- F-loss channel forming GaF(OH)⁻ in DEA to gaseous GaF2(OH): ωB97M-V//ωB97X-D3(BJ) (remark: not checked against measurements) thermochemical threshold at 0 K 2.65 eV